Within WC, Fe4 Hf1 Pd1 (F-43m) is found to have an atomic volume of 12.9 Å3/atom.
C4 Hf1 Si2 V1 (P3m1) was studied in r²SCAN, where its atomic volume equals 11.9 Å3/atom.